{"formula": "Mg2NiPd3Al2", "sg": "I4mm", "xc": "HSE", "formation energy [eV per atom]": -0.8}
{"formula": "tetragonal CdCo3O4", "sg": "No. 115", "xc": "TPSS", "remark": "not the ground state; doubtful: it includes the strain energy of another functional's geometry", "formation energy [eV per atom]": -0.7}
{"formula": "monoclinic BaBeGeO4", "sg": "No. 8", "xc": "RPA@r2SCAN", "formation energy [eV per atom]": -2.7}
{"formula": "tetragonal MoNi6Zn", "sg": "No. 123", "xc": "r²SCAN", "formation energy [eV per atom]": -0.1}
{"formula": "monoclinic Sr2Pd2Mn2Si3Ge", "sg": "No. 5", "xc": "r²SCAN", "remark": "doubtful", "formation energy [eV per atom]": -0.6}
{"formula": "tetragonal Na2ScCl5", "sg": "No. 123", "xc": "DFT-LDA", "remark": "doubtful: it includes the strain energy of another functional's geometry", "formation energy [eV per atom]": -2.0}
{"formula": "ZrS2", "sg": "Pca21", "xc": "GGA-PBEsol", "formation energy [eV per atom]": -1.5, "experimental value": "ZrS2 (trigonal, P-3m1): formation enthalpy -569 kJ/mol"}
{"formula": "orthorhombic MgLuAlO4", "sg": "No. 74", "xc": "MACE-MPA-0 (machine-learned potential)", "formation energy [eV per atom]": -3.2}
{"formula": "tetragonal TiAuZn2", "sg": "No. 123", "xc": "vdW-DF3-opt1", "formation energy [eV per atom]": -0.2}
{"formula": "rhombohedral NaLiSe", "sg": "No. 166", "xc": "PBEsol+D3", "formation energy [eV per atom]": -1.1}
{"formula": "Al3Co4Si4", "sg": "I-43m", "xc": "MACE-MPA-0 (machine-learned potential)", "formation energy [eV per atom]": -0.1}
{"formula": "cubic ZrTaMo2", "sg": "No. 225", "xc": "SCAN", "formation energy [eV per atom]": 0.0}
{"formula": "Sc2TaNbO8", "sg": "P-1", "xc": "r²SCAN", "formation energy [eV per atom]": -3.4}
{"formula": "trigonal Cd2Zn2SSe3", "sg": "No. 156", "xc": "HSE", "remark": "doubtful: it includes the strain energy of another functional's geometry", "formation energy [eV per atom]": -0.8}
{"formula": "β-V2N", "xc": "SCAN+rVV10", "formation energy [eV per atom]": -1.2, "experimental value": "formation enthalpy -264.5 kJ/mol (298 K)"}
{"formula": "rhombohedral Zn2TiPbO6", "sg": "No. 146", "xc": "r2SCAN+rVV10", "formation energy [eV per atom]": -2.0}
{"formula": "orthorhombic Nb2CN", "sg": "No. 59", "xc": "r2SCAN+SOC", "formation energy [eV per atom]": -0.9}
{"formula": "Y2AuAg", "sg": "Amm2", "xc": "PET-OMat-S (machine-learned potential)", "formation energy [eV per atom]": -0.6}
{"formula": "LiYPdSi", "sg": "F-43m", "xc": "DFT-LDA", "formation energy [eV per atom]": -0.8}
{"formula": "In2Ga2AlN5", "sg": "Imm2", "xc": "r²SCAN", "formation energy [eV per atom]": -0.6}
{"formula": "hexagonal Zr2WN", "sg": "No. 194", "xc": "MS-PBEl", "formation energy [eV per atom]": -0.6}
{"formula": "MnHgSe2", "sg": "R-3m", "xc": "HSE", "formation energy [eV per atom]": -0.4}
{"formula": "MgB2C2", "sg": "Pnnm", "xc": "HSE", "formation energy [eV per atom]": -0.2}
{"formula": "orthorhombic BaSnO3", "sg": "No. 74", "xc": "DFT-LDA", "formation energy [eV per atom]": -2.7}